Q: What does MACE-MPA-0 (machine-learned potential) give for the (1 0 0) facet of ZrPS (P4/nmm, no. 129) (8.9-Å-thick slab)?
A: The E_surf is 0.9 J m⁻².

Task: estimate the OFR2 result for Ni substituting for Co in CoPd3Si4 (Pm) (1 in 4).
Answer: electronic density of states near the Fermi level (within about 0.4 eV) 0.277 states/eV per atom